Computed values

Within r2SCAN+D3(BJ)-ATM, Ga₃N₂P in P3m1, No. 156 is found to have a mean density of states in a window of roughly ±0.2 eV centred on E_F of 0.056 states/eV per atom.
Within HSE06, an Al dopant on a Mg site (Al_Mg) (13-fold site) in Mg₅Pd₂Cu in Pbam, No. 55 (on 1 of 20 sublattice sites) is found to have a ΔE_sub of -0.38 eV.
CaIrGaAl in R3m was studied in r²SCAN, where its length of lattice vector a equals 4.282 Å, its c-axis length equals 15.77 Å, its ρ equals 6.546 g cm⁻³, its mean NN distance equals 2.635 Å and its smallest interatomic separation equals 2.479 Å.
A Fe dopant on an Ir site (Fe_Ir) in D019 WIr₃ (on 1 of 18 sublattice sites) was studied in LDA, where its mean density of states in a window of roughly ±0.4 eV centred on E_F equals 0.586 states/eV per atom, its net spin magnetization integrated over the cell equals 0.000 μ_B and its largest local spin magnetic moment μ_spin equals 0.000 μ_B.
Within GAM, B substituting for C (next to 1 Si and 3 Ti) in WTiSi3C5 in P3m1 (1 in 20) (remark: doubtful: the cells may differ in a second way, such as a distortion that only some of them made, so their differences needn't come from the stated change) is found to have a mean density of states in a window of roughly ±0.4 eV centred on E_F of 0.228 states/eV per atom.
Within HSE06, LiMnPO5 in P-1 is found to have a theoretical largest eigenvalue gap in the neighborhood of the Fermi level of 2.717 eV, a theoretical gap between the highest occupied and lowest unoccupied levels of 2.717 eV and a largest local spin magnetic moment μ_spin of 2.571 μ_B.
Ag₃Cu₂ in R3̄m, No. 166 was studied in LDA, where its mean density of states in a window of roughly ±0.2 eV centred on E_F equals 0.273 states/eV per atom.
The (100) face of ZrVSb in I4/mmm, No. 139 (film thickness 8.0 Å) was studied in BLYP, where its theoretical electronic band gap equals 0.00 eV.
Within PBEsol, the (112̄0) face of BaTiF₆ in R3̄m, No. 166 (film thickness 3.7 Å) is found to have an ionization energy of 8.97 eV.
Within PBEsol, the (101) face of CoGe₂ in I4/mcm, No. 140 (film thickness 3.8 Å) is found to have a mean density of states in a window of roughly ±0.2 eV centred on E_F of 0.841 states/eV per atom.
Within SevenNet-l3i5 (machine-learned potential), CaNb₂Ru₃ in P4/mmm, No. 123 is found to have an average volume per atom of 17.3 A^3/atom.
Mn substituting for W in hexagonal WO3 in P6/mmm (11.1% Mn) was studied in HISS, where its theoretical gap between the highest occupied and lowest unoccupied levels equals 1.394 eV, its net spin magnetization integrated over the cell equals 5 μ_B and its largest local spin magnetic moment μ_spin equals 2.577 μ_B.
Within mBEEF, Y₃Se in C2/m, No. 12 is found to have a mean density of states in a window of roughly ±0.4 eV centred on E_F of 1.162 states/eV per atom.
Within PBEsol, the (100) face of ordered Cd₀.₂Hg₀.₈S₀.₂Te₀.₈ in Imm2, No. 44 (film thickness 9.0 Å) is found to have a γ_surf of 0.19 J/m².
The (100) face of TiNi₅Cu₂ in I4/mmm, No. 139 (film thickness 7.2 Å) was studied in EAM (force field), where its γ_surf equals 1.71 J/m².
Within GW (G0W0@r2SCAN), an isolated sheet of CaPb₂Br₆ in C2/m, No. 12 (1L) is found to have a theoretical E_g^dir of 5.629 eV.